DFT results

Cd [Fm-3m], at 8 GPa by rSCAN => calculated E$_{g}$ 0.00 eV [observed: Cd (phase not stated) at ambient pressure: band gap 0 eV (metallic, no gap)]
Sn3Ge3N8 [P-6], +1% uniaxial strain along [1-100] by PBEsol => c-axis length 3.241 Å, crystal density 5.708 g/cm³, mean nearest-neighbor separation 1.898 Å, shortest center-to-vertex distance in the Ge coordination polyhedron 1.835 Å, distance from germanium to the furthest atom in its first coordination sphere 1.895 Å, average Poisson strain -0.277 %
silica [Pna2$_{1}$], shear strain of +2.25% between the [100] and [010] directions by PBE => E$_{strain}$ 0.696 meV per atom, shear stress component 0.637 GPa
ordered Sn$_{0.1}$Si$_{0.4}$Ge$_{0.5}$ [R3m], ε$_{biax}$ = +1% in the (0001) plane by PBEsol => relative change in the (0001) interplanar spacing -0.446 %